Compound	Symmetry	System	Theory	Remark	Result
InAuSn	F-43m	-	r²SCAN+rVV10	-	DOS within ~0.2 eV of EF 0.311 states/eV per atom; mean Fermi speed 11.32 10⁵ m/s
Ag₂GaAlSe₄	I-4, no. 82	-	PBEsol	-	V/N 24.2 Å³/atom
AuBe	P2₁3, no. 198	-	LDA	doubtful: the k-mesh, or the interpolation on it, may be too coarse	DOS within ~0.2 eV of EF 0.230 states/eV per atom
Zr₃CdC	Pm-3m, no. 221	on the lattice of Zr3InC	PBEsol	-	calculated bandgap 0.00 eV
Au₃InSb₂	I4/mmm, no. 139	-	r2SCAN	without LO-TO splitting	top zone-centre optical mode 146 cm-1
RbScO2	P4/nmm	at 3 GPa	PBEsol	-	H − H(P63/mmc) 63.70 meV/atom
SrAlGaGe₂O₈	P3, no. 143	-	SevenNet-l3i5 (machine-learned potential)	-	bulk modulus K 80 GPa
MgSeO4	I-4	-	MACE-MPA-0+D3(BJ) (machine-learned potential)	-	bulk modulus K 10 GPa
La4Sc	R-3m	at 2 GPa	r2SCAN	-	V/N 32.0 Å³/atom
Hf4IrAu	P4/mmm	+1% uniaxial strain along [001]	r²SCAN-L	-	DOS within ~0.2 eV of EF 0.506 states/eV per atom; strain energy 0.614 meV/atom; applied uniaxial stress (σ > 0 for tension) 1.002 GPa
CdZn₃Te₄	P-4m2, no. 115	-	CAM-B3LYP	-	calculated bandgap 4.41 eV
CdAlGaSe₃Te	P1, no. 1	-	r²SCAN+D3(BJ)-ATM	doubtful: it includes the strain energy of another functional's geometry	mixing energy relative to CdGa₂Se₃Te and CdAl₂Se₃Te in the P1 structure 2.377 meV/atom